{"formula": "non-crystalline In-Ga oxide of metal composition In:Ga = 2:1", "case": "O atom (bonded to 3 In and 1 Ga; 2.79 Å from the defect) at an O vacancy (charge +2; the missing O was bonded to 3 In and 1 Ga; nearest metals In at 2.3 Å, Ga at 2.4 Å, In at 2.5 Å, In at 3.2 Å and Ga at 3.5 Å)", "xc": "DFT-r2SCAN", "remark": "not checked against measurements; a learned potential made the glass; without the cell's charged background, about 0.2 eV higher per unit of positive charge; with the core hole its sign may differ", "initial-state O 1s binding-energy shift (relative to its element's mean in the defect-free film) [eV]": 0.48, "initial-state O 1s binding-energy shift (relative to the same atom without the defect) [eV]": 0.45}
{"formula": "a-In–Ga–Zn–O with cation ratio In:Ga:Zn = 2:3:1", "case": "O atom (bonded to 2 In and 1 Ga; 3.91 Å from the defect) at interstitial H (charge +1; as a hydroxyl; nearest metals Ga at 2.4 Å, Ga at 2.7 Å, Ga at 2.7 Å, Ga at 3.4 Å and In at 3.5 Å)", "xc": "DFT-r2SCAN", "remark": "not checked against measurements; a learned potential made the glass; without the cell's charged background, about 0.2 eV higher per unit of positive charge; with the core hole its sign may differ", "initial-state O 1s binding-energy shift (relative to its element's mean in the defect-free film) [eV]": -0.17, "initial-state O 1s binding-energy shift (relative to the same atom without the defect) [eV]": 0.29}
{"formula": "non-crystalline Ga-Zn oxide of metal composition Ga:Zn = 1:5", "case": "O atom (bonded to 4 Zn; 3.32 Å from the defect) at an O vacancy (charge +2; the missing O was bonded to 1 Ga and 3 Zn; nearest metals Zn at 1.8 Å, Zn at 2.1 Å, Zn at 2.3 Å, Ga at 2.5 Å and Zn at 3.2 Å)", "xc": "DFT-r2SCAN", "remark": "not checked against measurements; a learned potential made the glass; without the cell's charged background, about 0.2 eV higher per unit of positive charge; with the core hole its sign may differ", "initial-state O 1s binding-energy shift (relative to its element's mean in the defect-free film) [eV]": 0.79, "initial-state O 1s binding-energy shift (relative to the same atom without the defect) [eV]": 0.41}
{"formula": "non-crystalline In-Ga oxide of metal composition In:Ga = 1:2", "case": "O atom (bonded to 3 Ga; 2.84 Å from the defect) at an O vacancy holding one H (charge +1; as H on metal; the missing O was bonded to 3 Ga; nearest metals Ga at 1.9 Å, Ga at 1.9 Å, Ga at 2.6 Å, In at 3.2 Å and Ga at 3.3 Å)", "xc": "DFT-r2SCAN", "remark": "not checked against measurements; a learned potential made the glass; without the cell's charged background, about 0.2 eV higher per unit of positive charge; with the core hole its sign may differ", "initial-state O 1s binding-energy shift (relative to its element's mean in the defect-free film) [eV]": 0.21, "initial-state O 1s binding-energy shift (relative to the same atom without the defect) [eV]": -0.05}
{"formula": "a-In–Ga–Zn–O with cation ratio In:Ga:Zn = 1:3:2", "case": "O atom (bonded to 1 Ga and 2 Zn; 3.02 Å from the defect) at an O vacancy holding one H (charge +1; as H on metal; the missing O was bonded to 2 Ga and 1 Zn; nearest metals Ga at 1.8 Å, Ga at 1.9 Å, Zn at 2.2 Å, Ga at 2.9 Å and Zn at 3.4 Å)", "xc": "DFT-r2SCAN", "remark": "not checked against measurements; a learned potential made the glass; without the cell's charged background, about 0.2 eV higher per unit of positive charge; with the core hole its sign may differ", "initial-state O 1s binding-energy shift (relative to its element's mean in the defect-free film) [eV]": -0.25, "initial-state O 1s binding-energy shift (relative to the same atom without the defect) [eV]": 0.02}
{"formula": "a-In–Ga–Zn–O with cation ratio In:Ga:Zn = 1:2:1", "case": "O atom (bonded to 1 In and 2 Ga; 3.16 Å from the defect) at interstitial H (charge -1; as a hydroxyl; nearest metals Zn at 2.3 Å, Zn at 2.4 Å, Ga at 2.6 Å, Zn at 2.8 Å and Ga at 3.1 Å)", "xc": "DFT-r2SCAN", "remark": "not checked against measurements; a learned potential made the glass; metals trap two of the electrons, and in HSE06 such forms are almost never as stable as charge +1; without the cell's charged background, about 0.2 eV higher per unit of positive charge; with the core hole its sign may differ", "initial-state O 1s binding-energy shift (relative to its element's mean in the defect-free film) [eV]": 0.08, "initial-state O 1s binding-energy shift (relative to the same atom without the defect) [eV]": 0.02}
{"formula": "a-InGaZnO₄ (low density, 4.75 g/cc)", "case": "O atom (bonded to 3 In and 1 Zn; to 1 In, 1 Ga and 1 Zn without the defect; 3.32 Å from the defect) at interstitial H (charge -1; as a hydroxyl; nearest metals Zn at 2.6 Å, Zn at 2.7 Å, In at 3.0 Å, Ga at 3.5 Å and In at 3.8 Å)", "xc": "DFT-r2SCAN", "remark": "not checked against measurements; a learned potential made the glass; the structure isn't a minimum in HSE06; metals trap two of the electrons, and in HSE06 such forms are almost never as stable as charge +1; includes a lasting rearrangement of the glass; without the cell's charged background, about 0.2 eV higher per unit of positive charge; with the core hole its sign may differ", "initial-state O 1s binding-energy shift (relative to its element's mean in the defect-free film) [eV]": -0.04, "initial-state O 1s binding-energy shift (relative to the same atom without the defect) [eV]": -0.11}
{"formula": "non-crystalline Ga-Zn oxide of metal composition Ga:Zn = 5:1", "case": "O atom (neighbours Ga at 1.81 Å (which has 4 O), Zn at 1.95 Å (5 O), Zn at 2.06 Å (4 O); 2.44 Å from the defect) at an O vacancy with one H 2.9 Å away (charge -1; as H on metal; the missing O was bonded to 3 Ga; the metals nearest to the vacant site are Ga at 1.6 Å, Ga at 1.6 Å, Ga at 2.1 Å, Ga at 3.4 Å and Ga at 3.4 Å)", "xc": "DFT-r2SCAN", "remark": "not checked against measurements; a learned potential made the glass; metals trap two of the electrons; without the cell's charged background, about 0.2 eV higher per unit of positive charge; with the core hole its sign may differ", "initial-state O 1s binding-energy shift (relative to its element's mean in the defect-free film) [eV]": -0.17, "initial-state O 1s binding-energy shift (relative to the same atom without the defect) [eV]": -0.53}